We ran r2SCAN+U on NaVO2 in C2/m and found that its CB effective mass me* at 6° from the a* direction is 2.1 mₑ, its electron m* (∥ b) is 2.7 mₑ and its me* at 6° from c is 8.2 mₑ.